r²SCAN+rVV10+SOC gives a Hf_Y center in intermetallic Y2IrNi (space group Fm-3m) (site fraction 1/16) (remark: doubtful: it includes the strain energy of another functional's geometry) a ΔE_sub of -0.2 eV.

DFT-PBEsol gives the (100) surface of Ca2Pd2Bi (space group C2/c) (14.6 Å film) a vacuum work function of 3.0 eV.

DFT-PBEsol predicts that a neutral H interstitial in BaCa4Zn (space group P4/mmm) (24-atom cell, from the pure elements) has a ΔE_f of -0.8 eV.

DFT-r2SCAN gives Cu2SiSeTe2 (space group Cmc2_1) a ΔH_f of -0.2 eV/atom.